Simulation summary

## Cl<sub>5</sub>FeMg in C2/c
r2SCAN+U+rVV10 shifted to the HSE06 gap results
direct-transition absorption onset at α = 1 × 10⁴ cm⁻¹: 3.03 eV
calculated excess of the optical onset over the energy gap: 0.02 eV
direct-transition absorption onset at α = 10 × 10⁴ cm⁻¹: 3.11 eV
absorption coefficient at 589 nm from direct transitions: 0.00 per μm
theoretical maximum power conversion efficiency of a 0.5 μm thick solar cell from direct absorption: 4.3 %

## SrSn2O3 in Pcca
r2SCAN+rVV10 shifted to the HSE06 gap results
direct-transition absorption onset at α = 1 × 10⁴ cm⁻¹: 3.19 eV
calculated excess of the optical onset over the energy gap: 0.44 eV
direct-transition absorption onset at α = 10 × 10⁴ cm⁻¹: 3.65 eV
absorption coefficient at 589 nm from direct transitions: 0.00 per μm
theoretical maximum power conversion efficiency of a 0.5 μm thick solar cell from direct absorption: 2.5 %

## Ca<sub>3</sub>MoN<sub>4</sub> in Pmn2<sub>1</sub>
r2SCAN shifted to the HSE06 gap results
direct-transition absorption onset at α = 1 × 10⁴ cm⁻¹: 3.84 eV
calculated excess of the optical onset over the energy gap: 0.12 eV
direct-transition absorption onset at α = 10 × 10⁴ cm⁻¹: 4.09 eV
absorption coefficient at 589 nm from direct transitions: 0.00 per μm
theoretical maximum power conversion efficiency of a 0.5 μm thick solar cell from direct absorption: 0.2 %

## C1 Na1 O3 Tl1 in C2/m, #12
r2SCAN shifted to the HSE06 gap results
direct-transition absorption onset at α = 1 × 10⁴ cm⁻¹: 3.76 eV
calculated excess of the optical onset over the energy gap: 0.85 eV
direct-transition absorption onset at α = 10 × 10⁴ cm⁻¹: 3.91 eV
absorption coefficient at 589 nm from direct transitions: 0.00 per μm
theoretical maximum power conversion efficiency of a 0.5 μm thick solar cell from direct absorption: 0.4 %

## AsKO<sub>8</sub>V<sub>2</sub> in C2/m
r2SCAN shifted to the HSE06 gap results
direct-transition absorption onset at α = 1 × 10⁴ cm⁻¹: 4.40 eV
calculated excess of the optical onset over the energy gap: 0.34 eV
direct-transition absorption onset at α = 10 × 10⁴ cm⁻¹: 4.91 eV
absorption coefficient at 589 nm from direct transitions: 0.00 per μm
theoretical maximum power conversion efficiency of a 0.5 μm thick solar cell from direct absorption: 0.0 %

## ClMoO<sub>4</sub>Tm in C2/m
r2SCAN shifted to the HSE06 gap results
remark: 4f levels left out
direct-transition absorption onset at α = 1 × 10⁴ cm⁻¹: 4.36 eV
calculated excess of the optical onset over the energy gap: 0.63 eV
direct-transition absorption onset at α = 10 × 10⁴ cm⁻¹: 5.02 eV
absorption coefficient at 589 nm from direct transitions: 0.00 per μm
theoretical maximum power conversion efficiency of a 0.5 μm thick solar cell from direct absorption: 0.0 %

## Ba<sub>3</sub>Ga<sub>2</sub>O<sub>8</sub>Ti in P-3m1
r2SCAN shifted to the HSE06 gap results
direct-transition absorption onset at α = 1 × 10⁴ cm⁻¹: 4.50 eV
calculated excess of the optical onset over the energy gap: 0.22 eV
direct-transition absorption onset at α = 10 × 10⁴ cm⁻¹: 5.01 eV
absorption coefficient at 589 nm from direct transitions: 0.00 per μm
theoretical maximum power conversion efficiency of a 0.5 μm thick solar cell from direct absorption: 0.0 %

## F<sub>6</sub>KTiV in C2/c
r2SCAN+U shifted to the HSE06 gap results
direct-transition absorption onset at α = 1 × 10⁴ cm⁻¹: 2.86 eV
calculated excess of the optical onset over the energy gap: 0.02 eV
direct-transition absorption onset at α = 10 × 10⁴ cm⁻¹: 2.91 eV
absorption coefficient at 589 nm from direct transitions: 0.00 per μm
theoretical maximum power conversion efficiency of a 0.5 μm thick solar cell from direct absorption: 2.1 %

## AlN in P4<sub>2</sub>/mnm
r2SCAN shifted to the HSE06 gap results
direct-transition absorption onset at α = 1 × 10⁴ cm⁻¹: 5.33 eV
calculated excess of the optical onset over the energy gap: 0.13 eV
direct-transition absorption onset at α = 10 × 10⁴ cm⁻¹: 6.22 eV
absorption coefficient at 589 nm from direct transitions: 0.00 per μm
theoretical maximum power conversion efficiency of a 0.5 μm thick solar cell from direct absorption: 0.0 %

## CLiO<sub>4</sub>V in P2<sub>1</sub>/c
r2SCAN+U shifted to the HSE06 gap results
direct-transition absorption onset at α = 1 × 10⁴ cm⁻¹: 2.87 eV
calculated excess of the optical onset over the energy gap: 0.17 eV
direct-transition absorption onset at α = 10 × 10⁴ cm⁻¹: 3.50 eV
absorption coefficient at 589 nm from direct transitions: 0.00 per μm
theoretical maximum power conversion efficiency of a 0.5 μm thick solar cell from direct absorption: 5.7 %

## Br<sub>5</sub>RbTl<sub>2</sub>Zn in I4/mcm
r2SCAN shifted to the HSE06 gap+SOC results
direct-transition absorption onset at α = 1 × 10⁴ cm⁻¹: 3.59 eV
calculated excess of the optical onset over the energy gap: 0.10 eV
direct-transition absorption onset at α = 10 × 10⁴ cm⁻¹: 3.96 eV
absorption coefficient at 589 nm from direct transitions: 0.00 per μm
theoretical maximum power conversion efficiency of a 0.5 μm thick solar cell from direct absorption: 1.0 %

## BeCl<sub>3</sub>In in C2/m
r2SCAN+rVV10 shifted to the HSE06 gap results
direct-transition absorption onset at α = 1 × 10⁴ cm⁻¹: 4.29 eV
calculated excess of the optical onset over the energy gap: 0.41 eV
direct-transition absorption onset at α = 10 × 10⁴ cm⁻¹: 4.65 eV
absorption coefficient at 589 nm from direct transitions: 0.00 per μm
theoretical maximum power conversion efficiency of a 0.5 μm thick solar cell from direct absorption: 0.0 %

## ordered K<sub>0.2</sub>Na<sub>0.8</sub>I in Immm
r2SCAN shifted to the HSE06 gap+SOC results
direct-transition absorption onset at α = 1 × 10⁴ cm⁻¹: 4.42 eV
calculated excess of the optical onset over the energy gap: 0.04 eV
direct-transition absorption onset at α = 10 × 10⁴ cm⁻¹: 5.63 eV
absorption coefficient at 589 nm from direct transitions: 0.00 per μm
theoretical maximum power conversion efficiency of a 0.5 μm thick solar cell from direct absorption: 0.0 %

## K2FeCl5·H2O in Pnma
r2SCAN+U shifted to the HSE06 gap results
direct-transition absorption onset at α = 1 × 10⁴ cm⁻¹: 3.36 eV
calculated excess of the optical onset over the energy gap: 0.16 eV
direct-transition absorption onset at α = 10 × 10⁴ cm⁻¹: 3.66 eV
absorption coefficient at 589 nm from direct transitions: 0.00 per μm
theoretical maximum power conversion efficiency of a 0.5 μm thick solar cell from direct absorption: 1.9 %

## C<sub>14</sub>H<sub>18</sub>MgO in C2/c
r2SCAN+rVV10 shifted to the HSE06 gap results
direct-transition absorption onset at α = 1 × 10⁴ cm⁻¹: 5.11 eV
calculated excess of the optical onset over the energy gap: 0.09 eV
direct-transition absorption onset at α = 10 × 10⁴ cm⁻¹: 5.96 eV
absorption coefficient at 589 nm from direct transitions: 0.00 per μm
theoretical maximum power conversion efficiency of a 0.5 μm thick solar cell from direct absorption: 0.0 %

## Br<sub>8</sub>CeInK<sub>2</sub> in P2/m
r2SCAN+U shifted to the HSE06 gap results
direct-transition absorption onset at α = 1 × 10⁴ cm⁻¹: 4.57 eV
calculated excess of the optical onset over the energy gap: 1.13 eV
direct-transition absorption onset at α = 10 × 10⁴ cm⁻¹: 5.47 eV
absorption coefficient at 589 nm from direct transitions: 0.00 per μm
theoretical maximum power conversion efficiency of a 0.5 μm thick solar cell from direct absorption: 0.1 %

## Br<sub>6</sub>GaInTh in P-31c
r2SCAN+rVV10 shifted to the HSE06 gap results
direct-transition absorption onset at α = 1 × 10⁴ cm⁻¹: 3.91 eV
calculated excess of the optical onset over the energy gap: 0.43 eV
direct-transition absorption onset at α = 10 × 10⁴ cm⁻¹: 4.24 eV
absorption coefficient at 589 nm from direct transitions: 0.00 per μm
theoretical maximum power conversion efficiency of a 0.5 μm thick solar cell from direct absorption: 0.2 %

## AlBrS in Pca2<sub>1</sub>
r2SCAN+rVV10 shifted to the HSE06 gap results
direct-transition absorption onset at α = 1 × 10⁴ cm⁻¹: 5.06 eV
calculated excess of the optical onset over the energy gap: 0.11 eV
direct-transition absorption onset at α = 10 × 10⁴ cm⁻¹: 5.29 eV
absorption coefficient at 589 nm from direct transitions: 0.00 per μm
theoretical maximum power conversion efficiency of a 0.5 μm thick solar cell from direct absorption: 0.0 %

## CaI<sub>6</sub>KSb in P312
r2SCAN+rVV10 shifted to the HSE06 gap results
direct-transition absorption onset at α = 1 × 10⁴ cm⁻¹: 3.14 eV
calculated excess of the optical onset over the energy gap: 0.00 eV
direct-transition absorption onset at α = 10 × 10⁴ cm⁻¹: 3.20 eV
absorption coefficient at 589 nm from direct transitions: 0.00 per μm
theoretical maximum power conversion efficiency of a 0.5 μm thick solar cell from direct absorption: 3.2 %

## Br<sub>2</sub>HoO<sub>2</sub>Tb in P4mm
r2SCAN+rVV10 shifted to the HSE06 gap results
remark: 4f levels left out
direct-transition absorption onset at α = 1 × 10⁴ cm⁻¹: 6.06 eV
calculated excess of the optical onset over the energy gap: 0.49 eV
direct-transition absorption onset at α = 10 × 10⁴ cm⁻¹: 6.50 eV
absorption coefficient at 589 nm from direct transitions: 0.00 per μm
theoretical maximum power conversion efficiency of a 0.5 μm thick solar cell from direct absorption: 0.0 %

## FrLuMnSe<sub>3</sub> in Cmcm
r2SCAN+rVV10 shifted to the HSE06 gap results
direct-transition absorption onset at α = 1 × 10⁴ cm⁻¹: 3.25 eV
calculated excess of the optical onset over the energy gap: 0.19 eV
direct-transition absorption onset at α = 10 × 10⁴ cm⁻¹: 3.33 eV
absorption coefficient at 589 nm from direct transitions: 0.00 per μm
theoretical maximum power conversion efficiency of a 0.5 μm thick solar cell from direct absorption: 2.6 %

## Ge<sub>7</sub>N<sub>10</sub>Sr in Pc
r2SCAN shifted to the HSE06 gap results
direct-transition absorption onset at α = 1 × 10⁴ cm⁻¹: 4.00 eV
calculated excess of the optical onset over the energy gap: 0.30 eV
direct-transition absorption onset at α = 10 × 10⁴ cm⁻¹: 5.05 eV
absorption coefficient at 589 nm from direct transitions: 0.00 per μm
theoretical maximum power conversion efficiency of a 0.5 μm thick solar cell from direct absorption: 0.1 %

## O<sub>5</sub>RbTiU in C2/c
r2SCAN+U shifted to the HSE06 gap results
direct-transition absorption onset at α = 1 × 10⁴ cm⁻¹: 5.09 eV
calculated excess of the optical onset over the energy gap: 1.27 eV
direct-transition absorption onset at α = 10 × 10⁴ cm⁻¹: 5.25 eV
absorption coefficient at 589 nm from direct transitions: 0.00 per μm
theoretical maximum power conversion efficiency of a 0.5 μm thick solar cell from direct absorption: 0.0 %

## C<sub>32</sub>H<sub>28</sub>N<sub>10</sub>O<sub>4</sub>S<sub>2</sub> in P-1
r2SCAN+rVV10 shifted to the HSE06 gap results
direct-transition absorption onset at α = 1 × 10⁴ cm⁻¹: 3.54 eV
calculated excess of the optical onset over the energy gap: 0.70 eV
direct-transition absorption onset at α = 10 × 10⁴ cm⁻¹: 3.93 eV
absorption coefficient at 589 nm from direct transitions: 0.00 per μm
theoretical maximum power conversion efficiency of a 0.5 μm thick solar cell from direct absorption: 1.7 %